[DFT-HSE06] monoclinic AlGa2PAs2 (Cm): computed E_gap = 2.12 eV
[TM] tetragonal In4CuNi (P4/mmm), under an applied pressure of 6 GPa: computed E_gap = 0.00 eV
[r²SCAN+SOC] trigonal GeSn2 (P3m1): computed E_gap = 0.00 eV
[HISS] Pb5S4Se (I4/mmm): computed E_gap = 0.91 eV
[DD-PBE0] rhombohedral Zn2Cd2MgTe5 (R3m): computed E_gap = 1.62 eV
[PBE0@PBE] rhombohedral LaKO2 (R-3m), under an applied pressure of 5 GPa: computed E_gap = 6.03 eV
[TASK] trigonal ZrP2O6F2 (P-3m1): computed E_gap = 5.67 eV
[WC] cubic Cu6IrSc (Fm-3m): computed E_gap = 0.00 eV
[DFT-HSE06] alpha-VBiPbO5: computed E_gap = 4.00 eV
[DFT-HSE06] trigonal Ca2SrP2 (P-3m1): computed E_gap = 2.34 eV
[MS-PBEl] monoclinic Zr2HfN (C2): computed E_gap = 0.00 eV
[r²SCAN+SOC] tetragonal Pd3Ti (I4/mmm): computed E_gap = 0.00 eV